crystal & space group & system & functional & result \\
\hline
Bi$_2$Si$_2$O$_7$ & P$\bar{1}$ & without spin polarization & r²SCAN & cell volume per atom 13.6 A^3/atom \\
WV$_3$B$_4$ & Pmm2 & - & PBE & bulk modulus K 291 GPa \\